Calculated properties

trigonal Ge2Si3C3 [P3m1], sheared by +4.5% between the [11-20] and [1-100] axes
functional: r²SCAN
density of states within about 0.2 eV of the Fermi level: 0.218 states/eV per atom
energy relative to the unstrained cell: 9.560 meV/atom
shear stress: 5.189 GPa

ScZrCu2Ga2 [P-6m2], on the lattice of YZrCu2Ga2
functional: r²SCAN
density of states within about 0.2 eV of the Fermi level: 0.698 states/eV per atom
Drude plasma energy (mean over directions): 3.159 eV
Drude plasma energy (in the basal plane): 3.332 eV
Drude plasma energy (along c): 2.782 eV
resistivity times mean free path, ρλ (mean over directions): 16.29 10⁻¹⁶ Ω m²
resistivity times mean free path, ρλ (in the basal plane): 16.04 10⁻¹⁶ Ω m²

Pt2In2Sn [P-3m1]
functional: DFT-LDA
density of states within about 0.2 eV of the Fermi level: 0.347 states/eV per atom

tetragonal ScZrRuRh [P4mm]
functional: vdW-DF3-opt2
remark: doubtful
density of states within about 0.2 eV of the Fermi level: 0.368 states/eV per atom
mean Fermi velocity: 3.212 10⁵ m/s

tetragonal Lu3RhNi2 [P4/mmm]
functional: r²SCAN
density of states within about 0.2 eV of the Fermi level: 0.540 states/eV per atom

cubic Ti6IrBi [Pm-3], (001) plane strained biaxially by +1%
functional: vdW-DF
density of states within about 0.2 eV of the Fermi level: 1.149 states/eV per atom

Pt2CuAl [Pmmm]
functional: LDA (VWN)
density of states within about 0.2 eV of the Fermi level: 0.233 states/eV per atom
mean Fermi velocity: 8.541 10⁵ m/s

tetragonal CaMgZn2In [I-4m2]
functional: rVV10
density of states within about 0.2 eV of the Fermi level: 0.518 states/eV per atom

Cu3Au-type HfIr3, sheared by +2.25% between the [001] and [110] axes
functional: r²SCAN
density of states within about 0.2 eV of the Fermi level: 0.665 states/eV per atom
mean Fermi velocity: 5.058 10⁵ m/s
energy relative to the unstrained cell: 5.421 meV/atom
shear stress: 5.014 GPa

HfNb3CN3 [Pm-3m]
functional: HSEsol
density of states within about 0.2 eV of the Fermi level: 0.369 states/eV per atom

cubic Nb6SbAl [Pm-3], lattice parameters set to Nb6WAl values
functional: TASK
density of states within about 0.2 eV of the Fermi level: 1.169 states/eV per atom

Zr2RuRh [Fm-3m]
functional: SCAN
density of states within about 0.2 eV of the Fermi level: 0.752 states/eV per atom
mean Fermi velocity: 4.205 10⁵ m/s

orthorhombic In3AlP3N [Pmm2]
functional: r2SCAN+SOC
density of states within about 0.2 eV of the Fermi level: 0.023 states/eV per atom

HgMn3STe3 [Amm2]
functional: r²SCAN
remark: not the ground state
density of states within about 0.2 eV of the Fermi level: 0.061 states/eV per atom
spin polarisation near the Fermi level: 58.86 %
largest spin moment on one atom: 4.568 μB

orthorhombic Sr2AgMg [Amm2]
functional: LDA+U
density of states within about 0.2 eV of the Fermi level: 0.708 states/eV per atom
mean Fermi velocity: 4.211 10⁵ m/s

tetragonal WMo [P4_2/mmc]
functional: SCAN+rVV10
density of states within about 0.2 eV of the Fermi level: 0.410 states/eV per atom

rhombohedral Lu2FeZnO6 [R-3]
functional: PBEsol+SOC
density of states within about 0.2 eV of the Fermi level: 0.539 states/eV per atom
largest spin moment on one atom: 1.700 μB
largest orbital moment on one atom, in size: 0.067 μB

tetragonal BaPdInSi2 [I4mm]
functional: SG4
density of states within about 0.2 eV of the Fermi level: 0.330 states/eV per atom

Pd2B [C2/m], on the lattice of Ni2B
functional: HSEsol
density of states within about 0.2 eV of the Fermi level: 0.181 states/eV per atom

trigonal ZrHfNbN3 [P3m1]
functional: DFT-LDA
density of states within about 0.2 eV of the Fermi level: 0.336 states/eV per atom

hexagonal TaTiSi [P-62m], lattice parameters set to ZrTiSi values
functional: GGA-PBEsol
density of states within about 0.2 eV of the Fermi level: 0.918 states/eV per atom

orthorhombic BaPdIn2 [Cmcm]
functional: r²SCAN
density of states within about 0.2 eV of the Fermi level: 0.664 states/eV per atom

Ag4AuSn [C2]
functional: HSE
density of states within about 0.2 eV of the Fermi level: 0.221 states/eV per atom

tetragonal Mo3Al2 [P4/mbm]
functional: GGA-PBEsol
density of states within about 0.2 eV of the Fermi level: 0.839 states/eV per atom